DFT results

Formula  Space group  Theory  Remark  Result
Ni<sub>2</sub>Pd<sub>6</sub>B  Pmmm  r2SCAN  the magnetic order is undecided  largest atomic moment 1.08 μB; magnetisation 0.00 T; size of the spin polarisation at Fermi level 0.00 %; lead of parallel spins over the best other order -2 meV per magnetic atom
Ru2VO4F2  Pnnm  r²SCAN+U  the magnetic order is undecided  largest atomic moment 1.55 μB; magnetisation 0.00 T; size of the spin polarisation at Fermi level 0.00 %; lead of parallel spins over the best other order 0.0 meV per magnetic atom
lead(IV) oxide  P4<sub>2</sub>/nmc  r2SCAN  -  net moment 0.0 μB per atom
Mg3TaO5  P2/c  r2SCAN  -  net moment 0.0 μB per atom